{"compound": "gas-phase dissociative electron attachment e⁻ + GaMe(CF3) → Ga(CF3) + CH3⁻", "method": "CCSD(T)//ωB97X-D3(BJ)", "remark": "not checked against measurements", "thermochemical threshold energy at 0 K [eV]": 1.21}
{"compound": "gas-phase ion-pair formation e⁻ + CH3CF=CH2 → CH2=CF⁻ + CH3⁺ + e⁻", "system": "parent molecule: 2-fluoropropene", "method": "r²SCAN-D4//ωB97X-D3(BJ)", "remark": "not checked against measurements", "thermochemical threshold energy at 0 K [eV]": 13.07}
{"compound": "gas-phase dissociative electron attachment e⁻ + Mo(NtBu)2(OH) → Mo(NtBu)(OH) + NtBu⁻", "method": "PBE0-D3(BJ)//ωB97X-D3(BJ)", "remark": "not checked against measurements", "thermochemical threshold energy at 0 K [eV]": 4.10}
{"compound": "Cl-atom loss on electron ionization of gaseous RuCl₄ (products: RuCl₃⁺ + Cl + 2 e⁻)", "method": "r²SCAN-D4//ωB97X-D3(BJ)", "remark": "not checked against measurements; a ground state's spin is unsure", "thermochemical threshold energy at 0 K [eV]": 11.86}
{"compound": "the gas-phase dissociative ionization e⁻ + (SiMe2OMe)2O → CH3Si(O)(CH3)OSi(CH3)2OCH3⁺ (rearranged) + CH3 + 2 e⁻", "system": "parent molecule: 1,3-dimethoxytetramethyldisiloxane", "method": "PBE0-D3(BJ)//ωB97X-D3(BJ)", "remark": "not checked against measurements", "thermochemical threshold energy at 0 K [eV]": 8.70}
{"compound": "gas-phase dissociative ionization e⁻ + TiCl2(NMe2) → TiCl2 + NMe2⁺ + 2 e⁻", "method": "B2GP-PLYP-D3(BJ)//ωB97X-D3(BJ)", "remark": "not checked against measurements; a ground state's spin is unsure; the ion is taken intact, though it has a lower isomer", "thermochemical threshold energy at 0 K [eV]": 12.34}
{"compound": "electron-induced ion-pair dissociation of gaseous Zn(GeH₃)Cl into GeH₃⁺ and ZnCl⁻", "method": "CCSD(T)//ωB97X-D3(BJ)", "remark": "not checked against measurements", "thermochemical threshold energy at 0 K [eV]": 8.87}
{"compound": "O-atom loss on electron ionization of gaseous AsO₂(OH) (products: AsO(OH)⁺ + O + 2 e⁻)", "method": "CCSD(T)//ωB97X-D3(BJ)", "remark": "not checked against measurements", "thermochemical threshold energy at 0 K [eV]": 13.64}
{"compound": "electron-induced dipolar dissociation of gaseous MoCl₂Br₂ into Cl⁻ and MoClBr₂⁺", "method": "PBE0-D3(BJ)//ωB97X-D3(BJ)", "remark": "not checked against measurements", "thermochemical threshold energy at 0 K [eV]": 8.68}
{"compound": "the gas-phase ion-pair formation e⁻ + In(MeCp)Me2 → In(MeCp)Me⁺ + CH3⁻ + e⁻", "method": "r²SCAN-D4//ωB97X-D3(BJ)", "remark": "not checked against measurements", "thermochemical threshold energy at 0 K [eV]": 8.23}
{"compound": "electron-induced ion-pair dissociation of gaseous Ru(CO)(N₂) into CO⁺ and Ru(N₂)⁻", "method": "PBE0-D3(BJ)//ωB97X-D3(BJ)", "remark": "not checked against measurements", "thermochemical threshold energy at 0 K [eV]": 15.45}
{"compound": "Cl-atom loss on electron ionization of gaseous MoFCl (products: MoF⁺ + Cl + 2 e⁻)", "method": "PBE0-D3(BJ)//ωB97X-D3(BJ)", "remark": "not checked against measurements", "thermochemical threshold energy at 0 K [eV]": 12.08}
{"compound": "gas-phase dissociative electron attachment e⁻ + BEtCl → BEt + Cl⁻", "method": "PBE0-D3(BJ)//ωB97X-D3(BJ)", "remark": "not checked against measurements", "thermochemical threshold energy at 0 K [eV]": 0.90}
{"compound": "gas-phase dissociative attachment (e + CF₃COF → FCO + CF₃⁻)", "system": "parent molecule: trifluoroacetyl fluoride", "method": "ωB97M-V//ωB97X-D3(BJ)", "remark": "not checked against measurements", "thermochemical threshold energy at 0 K [eV]": 2.07}
{"compound": "the gas-phase dissociative ionization e⁻ + SF4Br → SF3Br + F⁺ + 2 e⁻", "method": "PBE0-D3(BJ)//ωB97X-D3(BJ)", "remark": "not checked against measurements; a species has a lower, rearranged form; the neutral has a lower form", "thermochemical threshold energy at 0 K [eV]": 19.01}
{"compound": "Br atom elimination from SeBr₄ upon gas-phase electron capture to leave the SeBr₃⁻ anion", "method": "CCSD(T)//ωB97X-D3(BJ)", "remark": "not checked against measurements", "thermochemical threshold energy at 0 K [eV]": -2.77}
{"compound": "dissociative electron attachment to gas-phase C₂HF yielding F⁻ and C₂H", "system": "parent molecule: fluoroacetylene", "method": "ωB97M-V//ωB97X-D3(BJ)", "remark": "not checked against measurements", "thermochemical threshold energy at 0 K [eV]": 2.41}
{"compound": "the gas-phase ion-pair formation e⁻ + PH2(NHtBu) → PH(NHtBu)⁺ + H⁻ + e⁻", "method": "r²SCAN-D4//ωB97X-D3(BJ)", "remark": "not checked against measurements", "thermochemical threshold energy at 0 K [eV]": 9.09}
{"compound": "the gas-phase dissociative electron attachment e⁻ + ZnHEt → ZnEt + H⁻", "method": "CCSD(T)//ωB97X-D3(BJ)", "remark": "not checked against measurements", "thermochemical threshold energy at 0 K [eV]": 2.62}
{"compound": "O-atom loss on electron ionization of gaseous TaOF (products: TaF⁺ + O + 2 e⁻)", "method": "PBE0-D3(BJ)//ωB97X-D3(BJ)", "remark": "not checked against measurements", "thermochemical threshold energy at 0 K [eV]": 15.27}
{"compound": "the gas-phase dissociative ionization e⁻ + Mo(OMe)3 → Mo(OMe)2 + OCH3⁺ (rearranged) + 2 e⁻", "method": "ωB97M-V//ωB97X-D3(BJ)", "remark": "not checked against measurements; a ground state's spin is unsure", "thermochemical threshold energy at 0 K [eV]": 11.00}
{"compound": "Cl-atom loss on electron ionization of gaseous RuOCl (products: RuO⁺ + Cl + 2 e⁻)", "method": "PBE0-D3(BJ)//ωB97X-D3(BJ)", "remark": "not checked against measurements; a ground state's spin is unsure", "thermochemical threshold energy at 0 K [eV]": 12.41}
{"compound": "the gas-phase dissociative electron attachment e⁻ + CF3CO → CF3C + O⁻", "system": "parent molecule: trifluoroacetyl radical", "method": "B2GP-PLYP-D3(BJ)//ωB97X-D3(BJ)", "remark": "not checked against measurements", "thermochemical threshold energy at 0 K [eV]": 6.67}
{"compound": "the gas-phase dissociative electron attachment e⁻ + ScHCl2 → ScCl2⁻ + H", "method": "r²SCAN-D4//ωB97X-D3(BJ)", "remark": "not checked against measurements", "thermochemical threshold energy at 0 K [eV]": 1.54}